DFT results

With DFT-HSE06, we obtain for the (110) surface of Y3NbRu4 (P4/mmm) (6.9 Å film) a calculated VBM–CBM gap of 0.00 eV.
Experimentally, bulk NbS3 (type II, P21/m) has a band gap of 0.38 eV (Peierls (CDW) gap 2Δ, below the Peierls transition, resistivity). With rev-vdW-DF2, we obtain for a 2D sheet of triclinic NbS3 (2-layer) a calculated minimum vertical band gap of 0.543 eV.
With DFT-HSE06, we obtain for N replacing S (site 1 of 3) in CdPb5S3Se3 (Pmm2, No. 25) (sublattice concentration 1/6) a substitution energy of 4.16 eV.
With r2SCAN-L, we obtain for the neutral He interstitial in Cr2Ta2C3 (chromium tantalum carbide) (P-1, No. 2) (relative to the pure elements, supercell of 35 atoms) (remark: doubtful: it includes the strain energy of another functional's geometry) a formation energy of 3.55 eV.
With DFT-HSE06, we obtain for the (100) surface of Zr2PtGe (P21/m) (10.2 Å film) a DOS within ~0.2 eV of E_F of 0.471 states/eV per atom.
With DFT-HSE06, we obtain for a neutral As monovacancy in InAsO4 (Cmcm, No. 63) (36-atom supercell) (remark: doubtful: the cell isn't fully relaxed) a calculated width of the largest electronic gap close to E_F of 2.043 eV, a calculated occupied-unoccupied gap of 2.043 eV, a net spin magnetic moment per cell of 1 μ_B and a highest spin magnetic moment among all atomic sites of 0.318 μ_B.
Calculations on a neutral Al monovacancy (site 3 of 3) in Al6P5Sb (C2, No. 5) (relative to the pure elements, supercell of 36 atoms) with DFT (LDA) (remark: doubtful: it includes the strain energy of another functional's geometry) yield a formation energy of 4.83 eV.
Calculations on Co4Cu3 intermetallic (R-3m, No. 166) with MEAM (force field) (remark: without LO-TO splitting) yield a highest phonon wavenumber at q = 0 (without LO–TO splitting) of 259 1/cm.